DFT results

r²SCAN+D3(BJ) gives vanadium replacing Ti in TiMoSSe3 [P-6m2] (substituted fraction x = 1/6) a substitution energy of 1.1 eV. DFT-r2SCAN gives Te substituting for Se in stannite Cu2CdSnSe4 [I-42m] (1 in 16) a substitution energy of 0.5 eV. r²SCAN+D3(BJ)-ATM gives Sn(Ga) (site 1 of 2) in ScInGaN3 [C2/m] (substituted fraction x = 1/4) a substitution energy of 2.0 eV. optB88-vdW predicts that Bi(Sn) in Mg3RuPd2Sn3 [P-62m] (substituted fraction x = 1/9) (remark: doubtful: it includes the strain energy of another functional's geometry) has a substitution energy of 0.5 eV. DFT-HSE06 predicts that Pb(In) (9-fold site) in La5In3O [Fmmm] (substituted fraction x = 1/12) has a substitution energy of -0.5 eV. DFT-r2SCAN gives Bi(Pt) in a sheet of HfSnPtS6 (substituted fraction x = 1/4) a substitution energy of 1.3 eV. DFT-PBEsol gives Sn(C) (site 3 of 3) in ordered Ge0.75Si0.25C [Cm] (substituted fraction x = 1/16) a substitution energy of 2.2 eV. MACE-MPA-0+D3(BJ) (machine-learned potential) predicts that Cl(Se) in LiH2SeI [Pmma] (substituted fraction x = 1/8) has a substitution energy of 0.6 eV. AM05 gives Bi(Cu) in chalcopyrite CuBSe2 (substituted fraction x = 1/10) (remark: doubtful: it includes the strain energy of another functional's geometry) a substitution energy of 4.0 eV. PET-OMAD-S+D3(BJ) (machine-learned potential) predicts that Sb(Te) (3-fold site) in rhombohedral bismuth(III) telluride [R-3m] (substituted fraction x = 1/21) has a substitution energy of 0.5 eV. r²SCAN+D3(BJ) predicts that As(Se) (site 5 of 8) in ordered Ga0.75Al0.25Se [P3m1] (substituted fraction x = 1/24) has a substitution energy of 1.6 eV. mBEEF predicts that Zr(Ti) in TiWMn4 [F-43m] (substituted fraction x = 1/4) (remark: doubtful: it includes the strain energy of another functional's geometry) has a substitution energy of 0.5 eV.